DFT results

clean AlN(10-10) surface, recoil ejection of N from the surface, kick 25° from the outward normal at a random open azimuth to the N atom, which has 3 N-Al bonds to the surface and is outermost, 0.93 nm² cell at 0 K; DFT (r2SCAN); mean length of its N-Al bonds to the surface (before the kick) 1.80 Å; initial Bader charge of the N recoil atom -2.31 e; mean Bader charge on the bonded Al neighbors before the kick 2.37 e